Computed values

We ran DFT-r2SCAN on an In atom (bonded to 6 O at 2.06 to 2.43 Å) in low-density a-InGaZnO4 model with ρ = 5.53 g·cm⁻³ (quenched structure 3, no defects) (remark: such values missed their lab check, which had only other elements; a learned potential made the glass) and found that its C_Q (e²qQ/h) of ¹¹⁵In is -200 MHz and its EFG tensor asymmetry is 0.29. When AlN(0001) having three Al–NH2 and one Al–NH3 per four top-layer Al atoms, with 6.0 Al–NH2 per nm² then converted to Al–Cl (1.00 nm² surface cell) is calculated with rev-vdW-DF2//r2SCAN+rVV10 (remark: a rebuilt layer, which a real surface needn't reach; the polar slab has an unscreened field), the change in the vacuum level from the unmodified surface, with potentials aligned deep in the slab is 2.07 eV. When the complex formed by a F-on-O substitution and a W-on-Hf substitution (FO–WHf) in monoclinic HZO [Pc] (ordered phase of the alloy, minimum-energy defect configuration at each q) is calculated with DFT-HSE06 (remark: not checked against measurements), the acceptor level (0/−) above E_v is 4.76 eV, the pressure coefficient of the (0/-1) charge transition level with respect to the valence band edge is 10 meV/GPa and the pressure coefficient of the energy separation from the (0/-1) level up to the CBM is 1 meV/GPa. We ran r2SCAN+rVV10 on initially bare diamond(100), with symmetric dimers (2×1), after adsorbing 7.9 O per nm² (1.01 nm² cell) (remark: a rebuilt layer, which a real surface needn't reach; from a provisional projection; r2SCAN+rVV10's magnetism here may be an artefact) and found that its pre-modification mean ICOHP of the C-C back bonds that survive, at surface C that becomes bonded to 2 added O is -11.50 eV and its mean ICOHP per intact C–C back bond in the modified surface, surface C carrying 2 added O is -11.18 eV. When boron at the coincidence-lattice interface of molybdenum (110) with the nitrogen-terminated (111) face of TiN (1 solute per 0.98 nm², 14:13 surface unit cell match, twist angle 0.8°, TiN strain 0.2% and -2.7%) is calculated with RPBE (remark: the same calculation in r2SCAN missed its lab check; an idealized interface, with no sites tried inside the TiN; the fracture surfaces are metastable), the free-surface minus interface segregation energy per solute atom (Rice-Wang, negative = embrittling), with the solute on the Mo fracture surface is -1.00 eV. When hexagonal wurtzite AlN with a cation-site Si fraction of 8.33% and an anion-site C fraction of 8.33% (unstressed, disorder represented by a single Al44Si4C4N44 quasirandom cell) is calculated with r2SCAN+rVV10 (remark: this method missed its lab check), the ion-clamped dielectric constant perpendicular to c is 4.38 and the ε_∞ parallel to c is 4.59. When the reaction IrCp(CO)* → Ir(Cp)* + CO* on Ir(111) is calculated with rev-vdW-DF2 (remark: this method missed its lab check), the activation energy from the adsorbed reactant is 0.06 eV. When Mo on Ga's site in wurtzite GaN [P63mc] (net spin 1 μB at charge +2 and 2 μB at charge +1) is calculated with DFT-r2SCAN, the mass-weighted structural difference ΔQ = (Σ m_i ΔR_i²)^½ between charge states +2 and +1 is 1.09 amu^½ Å and the max. atomic displacement, +2/+1 is 0.08 Å. When the vapor-phase conversion of Si(CH3)4 and Si2H6 into SiH(CH3)3 and CH3SiH2SiH3 by exchange of ligands is calculated with CCSD(T)//ωB97X-D3(BJ) (remark: not checked against measurements), the enthalpy change of the reaction at 298 K is 7.6 kJ/mol. We ran DFT-r2SCAN on the stacking fault with Zhdanov notation (5,2) on (0001) in hexagonal silicon carbide [P63mc] (4H, Zhdanov sequence towards the Si face, periodic images of the fault 48 Å apart) (remark: not checked against measurements) and found that its theoretical E_g without the fault is 2.607 eV. When the reaction Si-OH + NH3 → Si-NH2 + H2O of one molecule with one Si-OH bond in a-SiO2 with OH:Si = 1:6 (Si36O75H6 cell) (at a representative 1.61 Å Si–O bond, with the attacked Si coordinated by 4 O, and the leaving O by 1 H and 1 Si at 119° to that bond) is calculated with PBE0-D3(BJ) on r2SCAN+rVV10 geometries (remark: the glass is a bond-switching model), the theoretical E_g (Γ point, unreacted cell without the molecule) is 8.08 eV, the theoretical Γ-point electronic gap of the cell in the initial state (molecule in place, not yet reacted) is 7.87 eV, the theoretical zone-centre energy gap of the cell at the reaction's saddle point is 6.32 eV and the theoretical supercell band gap at Γ in the product state is 6.87 eV. We ran DD-PBE0 on interstitial H in amorphous Ga-Zn oxide (Ga:Zn = 1:2) (remark: a learned potential made the glass; not checked against measurements; in r2SCAN it would probably ionise first at some sites) and found that its lowest single-hop barrier, standard deviation over sites (q = -1, H moves among the metals) is 0.34 eV. When the aqueous cleavage of the Si-Br bond of Si(SiH3)3-Br (a cluster model of silicon after a halogen's etch) by water (helped by F⁻) (with 3 extra explicit water molecules and 1 M etchant, via an associative route) is calculated with ωB97M-V/SMD//B3LYP-D4 (remark: this method missed its lab check), the relative Gibbs energy of the pre-reactive complex (25 °C, separated reactants as zero) is 27.5 kJ/mol, the ΔG(INT) vs. separated reactants (adduct, 25 °C) is 12.2 kJ/mol and the Gibbs free energy of the product complex relative to the separated reactants at 25 °C is -25.3 kJ/mol. When the reaction Ta(N(CH3)2)4(NH2)* + H* → Ta(N(CH3)2)3(NH2)* + HN(CH3)2* on N-terminated ε-TaN(10-11) is calculated with r2SCAN+rVV10//rev-vdW-DF2 (remark: the same calculation in rev-vdW-DF2 missed its lab check; a much lower path may exist), the barrier height from the separately adsorbed reactants is 3.04 eV. We ran binary-encounter-Bethe (BEB) theory on Hartree-Fock orbitals with an ωB97M-V threshold on gaseous SbPhCl2 (name: dichloro(phenyl)antimony) (remark: not checked against measurements) and found that its σ_ion (total, electron impact, 70 eV) is 22.2 Å², its σ_ion (total, electron impact, 100 eV) is 21.3 Å², its σ_ion (total, electron impact, 200 eV) is 16.6 Å², its σ_ion (total, electron impact, 500 eV) is 9.55 Å² and its σ_ion (total, electron impact, 1000 eV) is 5.75 Å². When the reaction Al(N(CH3)2)(Me-amd)* → Al(Me-amd)* + N(CH3)2* on Al-terminated RuAl(100) (Me-amd: N,N'-dimethylacetamidinate) is calculated with optB88-vdW//rev-vdW-DF2 (remark: this method puts whole depositions too far uphill), the ΔE of reaction with adsorbates at infinite separation is 0.31 eV. When threefold-coordinated Ge atom bonded to two Ge and one O, close to the Al2O3/Ge(001) interface (0.3 Å into the Ge from interface 2, the lower (001) face of Ge against Al2O3, total charge 0, reaction: Ge• + H2O → Ge-OH + H) is calculated with LC-ωPBE (remark: one path at one site in one model; the bonds that change differ from those named; the released atom ends up bonded, not free; not checked against measurements), the ΔE_FS vs. DB⁰ + H2O(g) is 0.50 eV. When CoCp(CO)2 adsorbed on a free monolayer of MoS2 (molecularly adsorbed at 0.72 per nm²) is calculated with rev-vdW-DF2//r2SCAN+rVV10 (remark: not checked against measurements), the ΔE_ads (negative means binding) is -0.49 eV. When C on Si's site next to C on Si's site in β-Si3N4 [P63/m] (charge -4, C1 but nearly Cs symmetry, local vibrational mode: the 3rd highest of 5 found about its light atoms) is calculated with DFT-r2SCAN (remark: the structure may be metastable in r2SCAN; further local modes may be missing; may lie within the host's longitudinal optical band), the KE(C)/KE(mode) for the defect C nearest C is 0.54, the proportion of the vibrational mode's kinetic energy carried by an N neighbour 1.43 Å away from the C of the defect (greater share of 2 such neighbours) is 0.20, the fractional contribution to the mode's kinetic energy from the smaller contributor of 2 nitrogen atoms 1.43 Å from the defect's carbon is 0.19 and the angle of the motion from the c axis (for the defect's C nearest to C) is 0 degrees. We ran transition-state theory on r2SCAN+rVV10 on the reaction Si-O + H2O → Si-OH + H-O of one molecule with one Si-O bond in densified a-SiO2 (one typical bond, r = 1.62 Å, θ(Si–O–Si) = 137°, nearest neighbors of attacked Si: 4 O, of leaving O: 2 Si) (remark: not checked against measurements; the glass is a bond-switching model; other bonds change too; may be several orders of magnitude too high; rough, as the saddle's unstable mode wasn't resolved; the attacked bond doesn't fully break; no tunnelling or back reaction) and found that its common logarithm of the rate per bond in s⁻¹ at sorption equilibrium with 1 bar of gas at 25 °C is -22.7. When the reaction Ti(NMe2)4 → Ti(NMe2)3* + NMe2* (Ti(NMe2)4 = tetrakis(dimethylamido)titanium) at a full inhibitor layer of (dimethylamino)trimethylsilane (bound by SiMe3(NMe2) → SiC5H14N* + ½ H2; 1.9 per nm²) on bare Ru(0001) (1.57 nm² cell, gas at 10 Pa) is calculated with transition-state theory on optB88-vdW//r2SCAN+rVV10 (remark: not checked against measurements; from a constrained structure, not a true saddle; the inhibitors move aside, over an unknown barrier; the top may be a constrained point on the way into the layer; with estimated vibrations), the base-10 logarithm of the unimolecular rate constant from the adsorbed state in s⁻¹ at 250 °C is 0.6. When the reaction cyclo[C(CH3)(SiH2)CHCHCHCH]* → cyclo[C(CH3)(SiH)CHCHCHCH]* + H* on Si-terminated PtSi(011) (axes b < a < c) is calculated with harmonic transition-state theory on r2SCAN+rVV10//rev-vdW-DF2 (remark: the same calculation in rev-vdW-DF2 missed its lab check on barriers; the saddle has no imaginary mode on a rigid slab), the log10 of the forward rate constant in s⁻¹ at 200 °C is 5.8, the log10 of the forward rate constant in s⁻¹ at 300 °C is 7.0, the log10 of the forward rate constant in s⁻¹ at 400 °C is 7.8 and the log10 of the reverse rate coefficient in s⁻¹ per surface site at 300 °C, for unit coverages of the reacting species is 4.5. We ran r2SCAN+rVV10 on an unsupported (111) nanosheet comprising 5 cationic layers of m-HfO2 (P21/c) (4 added O (peroxo) per side per 49 Å² cell) (remark: not checked against measurements) and found that its cation Bader charge averaged over cation layer 1 on both sides (layer 1 = outermost) is 2.64 e, its cation Bader charge averaged over cation layer 2 on both sides (layer 1 = outermost) is 2.65 e and its cation Bader charge averaged over cation layer 3 on both sides (layer 1 = outermost) is 2.66 e. When HfCl4 adsorbed on a full inhibitor layer of butanethiol (bound by BuSH → C4H9S* + ½ H2; 5.9 per nm²), less one molecule per cell, on bare (110) face of molybdenum (1.54 nm² supercell) is calculated with transition-state theory on optB88-vdW//r2SCAN+rVV10 (remark: not checked against measurements; it binds more strongly between the inhibitors; rates may be too high at low temperature; the adsorbed precursor has a lower state, perhaps behind a barrier; with estimated vibrations), the log10[k_des,mol (s⁻¹)] at 150 °C is 10.6, the log10[k_des,mol (s⁻¹)] at 250 °C is 11.8 and the log10[k_des,mol (s⁻¹)] at 350 °C is 12.5.